Simulation summary

Crystal & System & Functional & Remark & Result \\
\hline
a-Zr$_2$Al$_2$O$_7$ & one H2O molecule, guest in the most stable position of one cell, its centre 2.08 Å from the nearest atom of the empty glass, nearest guest–host pair H–O at 1.44 Å & rev-vdW-DF2 on r2SCAN+rVV10 geometries & not checked against measurements; a learned potential made the glass; for the intact gas, which may also react with the glass & E(host + dissolved gas) − E(host) − E(free gas) -0.74 eV \\
B$_2$H$_6$ on clean β-Ga$_2$O$_3$(010) & adsorbed without dissociation, 0.73/nm² & r2SCAN+rVV10 & not checked against measurements; the surface is metastable, as it has a lower form; at best metastable, as a reacted form is lower in r2SCAN+rVV10 & ΔE$_{ads}$ (negative means binding) -0.76 eV \\
gaseous Ni(OMe)2 & name: dimethoxonickel & r2SCAN-D4//ωB97X-D3(BJ) & not checked against measurements & vertical IP 8.74 eV; electron affinity (vertical) 0.98 eV; adiabatic electron affinity 1.32 eV; anion vertical detachment energy 1.64 eV \\
O-site vacancy in 1:5 In:Zn amorphous oxide (cation atomic ratio) & averaged over 9 sites, each O site surrounded by 1 In + 3 Zn, Fermi level at the conduction band minimum, referenced to ½O$_2$ & hybrid DFT (HSE06) & a learned potential made the glass; not checked against measurements; some of its traps are shallow in r2SCAN, and may ionise in a larger cell & formation energy of the defect in the 0 charge state 3.55 eV \\